formula	system	theory	remark	result
dehydrated surface of amorphous SiO2 bearing strained, exposed Si centers and 1.4 free OH groups per square nanometer	SiH3Cl adsorbed, 1.45 nm² periodic slab model	r2SCAN+rVV10	one patch of a glass that a learned potential made; the slab has a lower form	d_min(Si_molecule–O_surface) 2.85 Å; net Bader charge on the adsorbed molecule 0.02 e
non-crystalline Al2O3 with 7.2 surface OH groups per square nanometer	SiH2Cl2 adsorbed, 1.11 nm² periodic slab model	r2SCAN+rVV10	includes a surface proton's move; one patch of a glass that a learned potential made; the slab has a lower form	d_min(Si_molecule–O_surface) 1.87 Å; d_min(Cl_molecule–H_surface) 2.15 Å; maximum fractional increase in the molecule's Si-Cl bond length upon adsorption 13 %; net Bader charge on the adsorbed molecule 0.02 e